Calculations on Si–N bond cleavage in Si(CH<sub>2</sub>SiH<sub>3</sub>)(OH)<sub>2</sub>-NHSiH<sub>3</sub> (a cluster model of SiCN) by HF together with H<sub>3</sub>O⁺ in aqueous solution (associative route in 1 M pre-associated etchant with 3 extra explicit solvent waters) with r2SCAN-D4/SMD//B3LYP-D4 (remark: this method missed its lab check) yield a Gibbs free energy of the reactant complex relative to the separated reactants at 25 °C of 11.9 kJ mol⁻¹, a free energy of the Si–F bond-forming transition state TS1 relative to the isolated reactants at 25 °C of 25.2 kJ mol⁻¹, a Gibbs energy of the addition intermediate at 25 °C measured from the isolated reactants of -9.7 kJ mol⁻¹, a Gibbs free energy of TS2 (Si–N bond cleavage) relative to the separated reactants at 25 °C of -4.6 kJ mol⁻¹ and a free energy of the product complex with respect to the isolated reactants at 25 °C of -66.8 kJ mol⁻¹.

Calculations on the reaction Si-H* + HfCl4 → Si-Cl* + HfHCl3 on Si(100)-(2×1), with one H on each dimer atom (1.18 nm² cell, gas at 10 Pa) with transition-state theory on optB88-vdW//r2SCAN+rVV10 (remark: r2SCAN+rVV10 missed its lab check on sticking probabilities) yield an Arrhenius activation energy referenced to the adsorbed state at 250 °C of 1.14 eV, a log10 k<sub>fwd</sub> (k<sub>fwd</sub> in s⁻¹, adsorbed reactant) at 250 °C of 1.0, a base-10 logarithm of the reverse rate coefficient in s⁻¹ at 250 °C of 10.6 and a log10 of the reaction probability at 250 °C of -10.8.

With B3LYP-D4/C-PCM, we obtain for the aqueous cleavage of the Si-O bond of Si(OH)3-OSiH3 (a cluster model of SiO2) by water (1 further explicit water, in pure water, associative path) (remark: this method missed its lab check) a G(top) − G(bottom) at 25 °C for the two points that set the ωB97M-V barrier of 119.6 kJ mol⁻¹.

Calculations on the reaction O-H* + Hf(NMe2)4 → O-Hf(NMe2)3* + HNMe2 (Hf(NMe2)4 = tetrakis(dimethylamido)hafnium) at a full inhibitor layer of 2,2,6,6-tetramethyl-3,5-heptanedione (enol) (bound by Hthd + OH* → C11H19O2* + H2O; 1.7 per nm²) on amorphous HfO<sub>2</sub> surface with an OH density of 6.7 nm⁻² (A = 1.19 nm², P = 10 Pa) with transition-state theory on ωB97M-V//r2SCAN+rVV10 (remark: not checked against measurements; a surface atom is drawn up, over an unknown barrier; an unconfirmed saddle; one patch of a glass that a learned potential made; with estimated vibrations) yield an Arrhenius activation energy referenced to the adsorbed state at 250 °C of 1.77 eV, a log10 k<sub>fwd</sub> (k<sub>fwd</sub> in s⁻¹, adsorbed reactant) at 250 °C of -7.2, a base-10 logarithm of the reverse rate coefficient in s⁻¹ at 250 °C of 7.8 and a log10 of the reaction probability at 250 °C of -20.1.

With r2SCAN with semicore states, we obtain for an O atom (bonded to 3 In at 2.03 to 2.11 Å) in amorphous In-Zn oxide (In:Zn = 1:1) (defect-free, quenched sample 4) (remark: such values missed their lab check; a learned potential made the glass) a ¹⁷O QCC (C_Q) of 5.02 MHz.

With HSE06-D3(BJ)//r2SCAN+rVV10, we obtain for gaseous AlF(NMe2)2 (remark: only r2SCAN+rVV10 has a lab check's verdict) a ΔE<sub>dimerization</sub> per dimer (negative if bound) of -2.65 eV.

With transition-state theory on r2SCAN+rVV10, we obtain for MoCl5 adsorbed on a full inhibitor layer of ethanethiol (bound by EtSH + OH* → C2H5S* + H2O; 4.5 per nm²) on amorphous Al<sub>2</sub>O<sub>3</sub> surface with an OH density of 7.2 nm⁻² (A = 1.11 nm², P = 10 Pa) (remark: not checked against measurements; one patch of a glass that a learned potential made; the slab has a lower form; with estimated vibrations) a log10(θ) at adsorption-desorption equilibrium for the intact molecule, 400 °C, reactions ignored of -7.2.

With LAK ΔSCF on r2SCAN geometries, we obtain for an In atom (with a share of the trapped electrons; neighbours O at 2.11 and 2.21 Å; nearest metal Zn at 2.66 Å; 2.28 Å from the defect) at an O vacancy holding one H (charge -1; as H on metal; the missing O was bonded to 2 In and 1 Zn; nearest metals Zn at 1.8 Å, In at 2.3 Å, In at 2.3 Å, Ga at 3.2 Å and Ga at 3.7 Å) in amorphous InGaZnO4 of low density (4.75 g/cm³) (remark: not checked against measurements; a learned potential made the glass; metals trap two of the electrons, and in HSE06 such forms are almost never as stable as charge +1; without the cell's charged background, about 0.2 eV higher per unit of positive charge) a XPS chemical shift ΔE<sub>b</sub> of the In 3d level relative to its mean in the defect-free film of -0.07 eV.